| Compound | Symmetry | Functional | Twist of the spin spiral [° per nm] | Period of the spin spiral [Å] | Angle from collinear of the spiral's nearest spins that turn [°] |
|---|---|---|---|---|---|
| Fe2Ru3Ga | P4/mmm | DFT-r2SCAN | 317 | 11 | 67 |